## monoclinic Zn2Pb3SeSTe3 [Cm]
rev-vdW-DF2 results
hole conductivity effective mass (directional harmonic mean): 0.582 m₀
alloy formation enthalpy from the Cm parent compounds Pb3Zn2S2Te3 and Pb3Zn2Se2Te3: -3.452 meV/atom

## hexagonal Pb2GaFe3 [P6/mmm]
DFT-PBEsol results
elastic modulus C33: 196.0 GPa
elastic modulus C44: 37.20 GPa
maximum zone-centre phonon frequency ω_max of the modelled cell: 235.7 cm-1
largest on-site spin moment: 2.049 μB
VRH Poisson's ratio: 0.309
polycrystalline longitudinal sound velocity: 4.060 km s⁻¹

## FrK4Br5 [Immm], +1.2% uniaxial strain along [010]
DFT-HSE06 results
theoretical direct band gap: 5.272 eV

## tetragonal GaAgTa [P4/nmm]
DFT-HSE06 results
cell volume per atom: 17.3 Å³/atom

## monoclinic Sc5ZrC3 [Cm]
DFT-r2SCAN results
E_form: -0.66 eV per atom

## tetragonal PbSn2Si5 [P-42m]
DFT-HSE06 results
E_form: 0.23 eV per atom

## orthorhombic Zr4Si3GeTe2Se2 [Fmm2]
MACE-MPA-0 (machine-learned potential) results
remark: doubtful: it relaxed to a cell whose proportions differ from the given one's by over 8%
polycrystalline shear modulus in the Voigt-Reuss-Hill approximation: 70.12 GPa
Young's modulus (Voigt–Reuss–Hill average): 169.7 GPa
maximum zone-centre phonon frequency ω_max of the modelled cell: 280.4 cm-1
alloy formation enthalpy from the P4mm parent compounds Zr2Si2TeSe and Zr2Ge2TeSe: 2.972 meV/atom
VRH Poisson's ratio: 0.210
polycrystalline longitudinal sound velocity: 5.439 km s⁻¹

## monoclinic WGeSi [C2/c]
DFT-r2SCAN results
E_form: 0.08 eV per atom